Relaxed structures from a DFT study of the reaction Ga(C2H5)2* → GaC2H5* + H* + C2H4(g) (β-hydride elimination; the group's β H atom goes to a surface Ge atom that is three or more bonds from its site) at the two atoms of one dimer (Ge-Ga(C2H5)2 and Ge-H) on otherwise clean Ge(001)-2×1

They can include metastable forms and reference structures, such as a clean host or a free molecule. Learned potentials proposed many of the starting structures, and made any amorphous part.

A slab (C4GaGe112H43), relaxed in r2SCAN+rVV10 with the first 64 atoms held:
160
Lattice="16.001 0 0 0 16.001 0 0 0 27.5" pbc="T T F"
H 2 0.829 6
H 6 0.829 6
H 10.001 0.829 6
H 14.001 0.829 6
H 2 3.171 6
H 6 3.171 6
H 10.001 3.171 6
H 14.001 3.171 6
H 2 4.829 6
H 6 4.829 6
H 10.001 4.829 6
H 14.001 4.829 6
H 2 7.171 6
H 6 7.171 6
H 10.001 7.171 6
H 14.001 7.171 6
H 2 8.83 6
H 6 8.83 6
H 10.001 8.83 6
H 14.001 8.83 6
H 2 11.172 6
H 6 11.172 6
H 10.001 11.172 6
H 14.001 11.172 6
H 2 12.83 6
H 6 12.83 6
H 10.001 12.83 6
H 14.001 12.83 6
H 2 15.172 6
H 6 15.172 6
H 10.001 15.172 6
H 14.001 15.172 6
Ge 2 2 7
Ge 6 2 7
Ge 10.001 2 7
Ge 14.001 2 7
Ge 2 6 7
Ge 6 6 7
Ge 10.001 6 7
Ge 14.001 6 7
Ge 2 10.001 7
Ge 6 10.001 7
Ge 10.001 10.001 7
Ge 14.001 10.001 7
Ge 2 14.001 7
Ge 6 14.001 7
Ge 10.001 14.001 7
Ge 14.001 14.001 7
Ge 0 2 8.414
Ge 4 2 8.414
Ge 8.001 2 8.414
Ge 12.001 2 8.414
Ge 0 6 8.414
Ge 4 6 8.414
Ge 8.001 6 8.414
Ge 12.001 6 8.414
Ge 0 10.001 8.414
Ge 4 10.001 8.414
Ge 8.001 10.001 8.414
Ge 12.001 10.001 8.414
Ge 0 14.001 8.414
Ge 4 14.001 8.414
Ge 8.001 14.001 8.414
Ge 12.001 14.001 8.414
Ge 4.013 -0.001 9.826
Ge 7.937 0 9.825
Ge 12.007 0 9.827
Ge 15.934 0.001 9.824
Ge 4.06 3.999 9.822
Ge 7.987 3.997 9.82
Ge 12.062 3.998 9.823
Ge 15.983 4.002 9.829
Ge 4.013 8 9.825
Ge 7.95 8.001 9.821
Ge 12.024 8.001 9.817
Ge 15.937 8.001 9.828
Ge 4.06 12.001 9.822
Ge 7.988 12.004 9.82
Ge 12.063 12.003 9.822
Ge 15.984 12 9.828
Ge 1.965 -0.001 11.142
Ge 2.032 4.002 11.146
Ge 10.028 4.001 11.138
Ge 1.97 7.999 11.15
Ge 9.986 8.001 11.133
Ge 2.032 11.999 11.147
Ge 10.029 12.006 11.139
Ge 9.963 0.002 11.155
Ge 5.971 -0.002 11.333
Ge 13.966 0.001 11.329
Ge 6.03 3.993 11.322
Ge 14.024 4.008 11.337
Ge 5.978 7.999 11.319
Ge 13.971 8 11.336
Ge 6.03 12.005 11.322
Ge 14.026 11.994 11.336
Ge 1.998 1.999 12.532
Ge 10.003 2.008 12.54
Ge 2.004 5.999 12.543
Ge 10.049 5.998 12.499
Ge 2.005 10 12.541
Ge 10.056 10.007 12.497
Ge 1.998 14.001 12.534
Ge 10.002 13.999 12.541
Ge 6 2 12.795
Ge 13.997 2.001 12.791
Ge 5.996 5.997 12.774
Ge 13.979 6.003 12.807
Ge 5.998 10.001 12.775
Ge 13.983 9.998 12.805
Ge 6.003 13.998 12.794
Ge 13.997 14.001 12.787
Ge 8.12 6.04 14.041
Ge 8.124 9.932 14.041
Ge 0.084 1.87 14.125
Ge 8.086 1.852 14.139
Ge 3.91 2.133 14.129
Ge 11.914 2.131 14.138
Ge 3.923 5.871 14.141
Ge 11.874 5.915 14.124
Ge 0.079 6.132 14.128
Ge 0.081 9.868 14.127
Ge 3.923 10.137 14.14
Ge 11.879 10.09 14.122
Ge 3.912 13.877 14.128
Ge 11.917 13.872 14.136
Ge 0.081 14.132 14.124
Ge 8.088 14.127 14.14
Ge 3.009 0.004 14.915
Ge 11.014 -0.001 14.922
Ge 0.977 4.002 14.912
Ge 9.034 3.956 14.925
Ge 3.023 8.004 14.92
Ge 0.973 12.001 14.907
Ge 9.037 12.02 14.921
Ge 11.3 8.005 15.296
Ge 8.788 7.975 15.408
Ge 0.618 0 15.741
Ge 3.366 3.998 15.746
Ge 11.413 4.022 15.736
Ge 0.631 8.001 15.74
Ge 3.359 12.014 15.741
Ge 11.416 11.979 15.731
Ge 8.622 15.991 15.751
H 6.358 5.556 16.533
H 6.383 11.067 16.599
H 11.796 8.007 16.757
Ga 7.543 8.382 17.458
C 6.525 5.599 17.613
C 6.448 11.024 17.692
H 7.544 5.247 17.794
H 8.595 10.686 17.826
H 5.294 7.358 17.932
H 5.508 10.594 18.047
H 6.482 12.058 18.049
H 5.841 4.88 18.072
C 6.312 7.01 18.152
C 7.665 10.217 18.162
H 6.395 7.034 19.244
H 7.701 10.184 19.255

A slab (C4GaGe112H43), relaxed in r2SCAN+rVV10 with the first 64 atoms held:
160
Lattice="16.001 0 0 0 16.001 0 0 0 27.5" pbc="T T F"
H 2 0.829 6
H 6 0.829 6
H 10.001 0.829 6
H 14.001 0.829 6
H 2 3.171 6
H 6 3.171 6
H 10.001 3.171 6
H 14.001 3.171 6
H 2 4.829 6
H 6 4.829 6
H 10.001 4.829 6
H 14.001 4.829 6
H 2 7.171 6
H 6 7.171 6
H 10.001 7.171 6
H 14.001 7.171 6
H 2 8.83 6
H 6 8.83 6
H 10.001 8.83 6
H 14.001 8.83 6
H 2 11.172 6
H 6 11.172 6
H 10.001 11.172 6
H 14.001 11.172 6
H 2 12.83 6
H 6 12.83 6
H 10.001 12.83 6
H 14.001 12.83 6
H 2 15.172 6
H 6 15.172 6
H 10.001 15.172 6
H 14.001 15.172 6
Ge 2 2 7
Ge 6 2 7
Ge 10.001 2 7
Ge 14.001 2 7
Ge 2 6 7
Ge 6 6 7
Ge 10.001 6 7
Ge 14.001 6 7
Ge 2 10.001 7
Ge 6 10.001 7
Ge 10.001 10.001 7
Ge 14.001 10.001 7
Ge 2 14.001 7
Ge 6 14.001 7
Ge 10.001 14.001 7
Ge 14.001 14.001 7
Ge 0 2 8.414
Ge 4 2 8.414
Ge 8.001 2 8.414
Ge 12.001 2 8.414
Ge 0 6 8.414
Ge 4 6 8.414
Ge 8.001 6 8.414
Ge 12.001 6 8.414
Ge 0 10.001 8.414
Ge 4 10.001 8.414
Ge 8.001 10.001 8.414
Ge 12.001 10.001 8.414
Ge 0 14.001 8.414
Ge 4 14.001 8.414
Ge 8.001 14.001 8.414
Ge 12.001 14.001 8.414
Ge 4.064 0 9.823
Ge 7.99 0 9.825
Ge 12.065 0 9.823
Ge 15.988 0 9.828
Ge 4.016 4 9.825
Ge 7.943 3.999 9.825
Ge 12.014 3.997 9.822
Ge 15.937 4.001 9.826
Ge 4.065 8 9.824
Ge 7.98 8.001 9.82
Ge 12.051 8.001 9.818
Ge 15.987 8 9.826
Ge 4.017 12 9.825
Ge 7.943 12.002 9.825
Ge 12.015 12.004 9.821
Ge 15.938 12 9.825
Ge 2.034 -0.001 11.147
Ge 10.037 0.002 11.147
Ge 1.969 3.999 11.143
Ge 9.977 4.002 11.146
Ge 2.032 7.999 11.144
Ge 10.023 8.002 11.136
Ge 1.969 11.999 11.143
Ge 9.978 11.999 11.145
Ge 6.03 0 11.327
Ge 14.029 0.002 11.333
Ge 5.973 4.005 11.328
Ge 13.966 4.001 11.332
Ge 6.027 8.001 11.333
Ge 14.018 8.001 11.32
Ge 5.974 11.996 11.33
Ge 13.967 12.003 11.331
Ge 1.999 2.001 12.536
Ge 9.996 2 12.537
Ge 1.998 5.998 12.533
Ge 9.96 6.002 12.508
Ge 1.997 9.999 12.534
Ge 9.961 10.001 12.509
Ge 2 13.997 12.535
Ge 9.999 14.002 12.532
Ge 5.996 2.001 12.784
Ge 13.996 2.003 12.797
Ge 6.02 5.997 12.794
Ge 13.999 6.01 12.791
Ge 6.021 10.004 12.796
Ge 14 9.993 12.788
Ge 5.997 14 12.785
Ge 13.999 14.002 12.797
Ge 3.914 1.872 14.129
Ge 11.907 1.86 14.139
Ge 0.085 2.129 14.131
Ge 8.077 2.127 14.126
Ge 0.088 5.869 14.135
Ge 8.119 5.945 14.105
Ge 11.874 6.045 14.088
Ge 3.923 6.122 14.116
Ge 3.921 9.872 14.114
Ge 11.878 9.964 14.085
Ge 0.087 10.128 14.136
Ge 8.12 10.058 14.111
Ge 0.087 13.87 14.131
Ge 8.081 13.876 14.121
Ge 3.914 14.126 14.129
Ge 11.911 14.153 14.135
Ge 0.987 -0.001 14.916
Ge 8.977 0.001 14.92
Ge 3.018 4.002 14.919
Ge 10.94 3.955 14.926
Ge 0.993 7.999 14.925
Ge 3.02 11.994 14.921
Ge 10.95 12.057 14.918
Ge 8.582 7.995 15.396
Ge 11.097 8.007 15.374
Ge 3.377 -0.001 15.738
Ge 0.624 3.997 15.747
Ge 8.564 4.031 15.698
Ge 3.396 7.996 15.72
Ge 0.625 12.001 15.747
Ge 8.581 11.978 15.698
Ge 11.369 0.003 15.755
H 5.889 10.74 16.675
H 11.729 8.005 16.779
H 6.184 5.705 17.063
Ga 7.178 8.041 17.418
C 5.725 10.536 17.739
H 4.782 9.989 17.819
C 6.3 6.354 17.935
H 5.592 11.504 18.231
H 5.298 6.591 18.303
H 7.806 10.35 18.312
C 6.892 9.753 18.353
H 8.127 5.399 18.662
C 7.127 5.655 19.021
H 6.657 4.722 19.342
H 6.687 9.536 19.406
H 7.243 6.281 19.91

A slab (C4GaGe112H43), relaxed in r2SCAN+rVV10 with the first 64 atoms held:
160
Lattice="16.001 0 0 0 16.001 0 0 0 27.5" pbc="T T F"
H 2 0.829 6
H 6 0.829 6
H 10.001 0.829 6
H 14.001 0.829 6
H 2 3.171 6
H 6 3.171 6
H 10.001 3.171 6
H 14.001 3.171 6
H 2 4.829 6
H 6 4.829 6
H 10.001 4.829 6
H 14.001 4.829 6
H 2 7.171 6
H 6 7.171 6
H 10.001 7.171 6
H 14.001 7.171 6
H 2 8.83 6
H 6 8.83 6
H 10.001 8.83 6
H 14.001 8.83 6
H 2 11.172 6
H 6 11.172 6
H 10.001 11.172 6
H 14.001 11.172 6
H 2 12.83 6
H 6 12.83 6
H 10.001 12.83 6
H 14.001 12.83 6
H 2 15.172 6
H 6 15.172 6
H 10.001 15.172 6
H 14.001 15.172 6
Ge 2 2 7
Ge 6 2 7
Ge 10.001 2 7
Ge 14.001 2 7
Ge 2 6 7
Ge 6 6 7
Ge 10.001 6 7
Ge 14.001 6 7
Ge 2 10.001 7
Ge 6 10.001 7
Ge 10.001 10.001 7
Ge 14.001 10.001 7
Ge 2 14.001 7
Ge 6 14.001 7
Ge 10.001 14.001 7
Ge 14.001 14.001 7
Ge 0 2 8.414
Ge 4 2 8.414
Ge 8.001 2 8.414
Ge 12.001 2 8.414
Ge 0 6 8.414
Ge 4 6 8.414
Ge 8.001 6 8.414
Ge 12.001 6 8.414
Ge 0 10.001 8.414
Ge 4 10.001 8.414
Ge 8.001 10.001 8.414
Ge 12.001 10.001 8.414
Ge 0 14.001 8.414
Ge 4 14.001 8.414
Ge 8.001 14.001 8.414
Ge 12.001 14.001 8.414
Ge 4.013 -0.001 9.827
Ge 7.937 0 9.825
Ge 12.007 0 9.827
Ge 15.934 0 9.823
Ge 4.06 3.999 9.822
Ge 7.987 3.997 9.82
Ge 12.062 3.997 9.823
Ge 15.983 4.002 9.828
Ge 4.013 8 9.825
Ge 7.95 8.001 9.821
Ge 12.024 8 9.817
Ge 15.938 8 9.828
Ge 4.06 12.002 9.822
Ge 7.988 12.004 9.82
Ge 12.064 12.003 9.822
Ge 15.985 12 9.828
Ge 1.965 0.001 11.142
Ge 2.031 4.002 11.146
Ge 10.028 4 11.139
Ge 9.985 8.001 11.134
Ge 2.032 12.001 11.147
Ge 10.029 12.007 11.137
Ge 9.962 0.001 11.155
Ge 1.97 8 11.15
Ge 13.966 0.001 11.329
Ge 6.03 3.993 11.322
Ge 14.025 4.007 11.337
Ge 5.978 7.999 11.318
Ge 13.971 7.999 11.336
Ge 6.03 12.005 11.321
Ge 14.026 11.994 11.335
Ge 5.971 15.999 11.334
Ge 1.998 2 12.532
Ge 10.003 2.007 12.54
Ge 2.003 5.999 12.543
Ge 10.049 5.997 12.5
Ge 2.005 10.002 12.541
Ge 10.058 10.009 12.497
Ge 1.999 14.003 12.535
Ge 10.003 13.998 12.542
Ge 6.001 2 12.796
Ge 13.998 2.001 12.791
Ge 5.996 5.997 12.774
Ge 13.98 6.003 12.807
Ge 5.997 10.001 12.774
Ge 13.984 9.998 12.805
Ge 6.002 13.997 12.794
Ge 13.997 14.001 12.788
Ge 8.119 6.041 14.043
Ge 8.124 9.933 14.038
Ge 0.084 1.87 14.127
Ge 8.086 1.853 14.14
Ge 3.91 2.129 14.128
Ge 11.915 2.13 14.138
Ge 3.922 5.868 14.139
Ge 11.874 5.914 14.124
Ge 0.08 6.13 14.129
Ge 0.082 9.867 14.128
Ge 3.923 10.134 14.141
Ge 11.881 10.091 14.122
Ge 3.913 13.873 14.129
Ge 11.918 13.87 14.138
Ge 0.081 14.132 14.125
Ge 8.087 14.126 14.14
Ge 3.011 0 14.914
Ge 0.977 4.001 14.914
Ge 9.036 3.956 14.924
Ge 3.025 8 14.921
Ge 0.973 12 14.907
Ge 9.037 12.019 14.923
Ge 11.015 15.999 14.921
Ge 11.301 8.006 15.294
Ge 8.789 7.977 15.406
Ge 0.62 -0.001 15.74
Ge 3.367 3.994 15.746
Ge 11.414 4.021 15.735
Ge 0.632 7.999 15.74
Ge 3.359 12.01 15.742
Ge 11.417 11.979 15.734
Ge 8.623 15.991 15.75
H 6.345 5.594 16.545
H 6.417 11.091 16.594
H 11.795 8.007 16.756
Ga 7.56 8.4 17.463
C 6.516 5.628 17.625
C 6.489 11.055 17.686
H 7.532 5.26 17.8
H 8.634 10.699 17.807
H 5.311 7.4 17.964
H 6.536 12.09 18.036
H 5.825 4.915 18.082
H 5.549 10.635 18.05
C 6.326 7.039 18.173
C 7.703 10.24 18.153
H 7.747 10.216 19.246
H 6.422 7.057 19.264

A slab (C2GaGe112H39), relaxed in r2SCAN+rVV10 with the first 64 atoms held:
154
Lattice="16.001 0 0 0 16.001 0 0 0 27.5" pbc="T T F"
H 2 0.829 6
H 6 0.829 6
H 10.001 0.829 6
H 14.001 0.829 6
H 2 3.171 6
H 6 3.171 6
H 10.001 3.171 6
H 14.001 3.171 6
H 2 4.829 6
H 6 4.829 6
H 10.001 4.829 6
H 14.001 4.829 6
H 2 7.171 6
H 6 7.171 6
H 10.001 7.171 6
H 14.001 7.171 6
H 2 8.83 6
H 6 8.83 6
H 10.001 8.83 6
H 14.001 8.83 6
H 2 11.172 6
H 6 11.172 6
H 10.001 11.172 6
H 14.001 11.172 6
H 2 12.83 6
H 6 12.83 6
H 10.001 12.83 6
H 14.001 12.83 6
H 2 15.172 6
H 6 15.172 6
H 10.001 15.172 6
H 14.001 15.172 6
Ge 2 2 7
Ge 6 2 7
Ge 10.001 2 7
Ge 14.001 2 7
Ge 2 6 7
Ge 6 6 7
Ge 10.001 6 7
Ge 14.001 6 7
Ge 2 10.001 7
Ge 6 10.001 7
Ge 10.001 10.001 7
Ge 14.001 10.001 7
Ge 2 14.001 7
Ge 6 14.001 7
Ge 10.001 14.001 7
Ge 14.001 14.001 7
Ge 0 2 8.414
Ge 4 2 8.414
Ge 8.001 2 8.414
Ge 12.001 2 8.414
Ge 0 6 8.414
Ge 4 6 8.414
Ge 8.001 6 8.414
Ge 12.001 6 8.414
Ge 0 10.001 8.414
Ge 4 10.001 8.414
Ge 8.001 10.001 8.414
Ge 12.001 10.001 8.414
Ge 0 14.001 8.414
Ge 4 14.001 8.414
Ge 8.001 14.001 8.414
Ge 12.001 14.001 8.414
Ge 4.023 0.003 9.836
Ge 7.943 0.002 9.832
Ge 11.999 0.003 9.833
Ge 15.936 -0.001 9.823
Ge 4.057 3.993 9.816
Ge 7.982 3.996 9.816
Ge 12.062 3.991 9.811
Ge 15.989 3.998 9.821
Ge 4.013 8.006 9.819
Ge 7.954 8.003 9.819
Ge 12.031 8.013 9.809
Ge 15.944 8.004 9.819
Ge 4.064 11.998 9.83
Ge 7.986 12.002 9.828
Ge 12.044 11.996 9.838
Ge 15.977 12.001 9.83
Ge 2.031 3.998 11.143
Ge 10.031 3.98 11.118
Ge 1.972 8.002 11.143
Ge 9.996 8.035 11.122
Ge 2.027 12.003 11.144
Ge 1.966 15.998 11.143
Ge 9.96 0.024 11.181
Ge 10.009 11.992 11.178
Ge 6.02 3.979 11.313
Ge 14.027 3.997 11.314
Ge 5.976 8.007 11.306
Ge 13.981 8.015 11.32
Ge 6.037 11.997 11.342
Ge 14.017 11.993 11.341
Ge 13.964 15.994 11.325
Ge 5.985 0.01 11.354
Ge 10.1 6.007 12.409
Ge 1.989 1.997 12.53
Ge 2.015 6 12.53
Ge 1.994 10.003 12.532
Ge 1.998 14.001 12.538
Ge 9.937 2.031 12.57
Ge 10.001 9.992 12.572
Ge 9.992 14.008 12.551
Ge 5.994 5.998 12.725
Ge 6.021 2.012 12.834
Ge 13.998 1.998 12.777
Ge 14.033 6.001 12.754
Ge 5.999 9.983 12.803
Ge 13.977 9.999 12.814
Ge 6.001 13.998 12.805
Ge 13.994 13.999 12.797
Ge 8.173 6 13.846
Ge 11.925 6.008 14.024
Ge 0.074 1.855 14.128
Ge 11.895 2.04 14.095
Ge 3.903 2.116 14.119
Ge 3.933 5.858 14.117
Ge 0.097 6.128 14.117
Ge 0.081 9.859 14.13
Ge 3.904 10.121 14.123
Ge 11.872 10.083 14.14
Ge 3.911 13.86 14.138
Ge 11.909 13.858 14.148
Ge 0.083 14.118 14.132
Ge 8.101 1.967 14.224
Ge 8.075 9.897 14.187
Ge 8.086 14.134 14.153
Ge 0.97 3.989 14.898
Ge 3.021 7.984 14.91
Ge 0.984 11.986 14.919
Ge 3.008 15.99 14.919
Ge 10.956 15.96 14.95
Ge 9.029 12.02 14.969
Ge 11.209 4.061 15.318
Ge 11.301 7.992 15.291
Ge 8.711 4.121 15.393
Ge 8.813 7.843 15.417
Ge 3.353 3.983 15.721
Ge 0.627 7.988 15.745
Ge 3.376 11.985 15.746
Ge 11.416 11.976 15.746
Ge 0.615 15.99 15.745
Ge 8.585 0.017 15.768
H 5.539 8.078 16.513
H 11.805 4.068 16.737
H 11.839 7.92 16.733
Ga 7.801 6.003 16.752
H 5.345 5.542 16.974
C 6 6.212 17.542
C 5.495 7.649 17.52
H 4.456 7.713 17.863
H 6.089 8.301 18.164
H 6.037 5.814 18.56
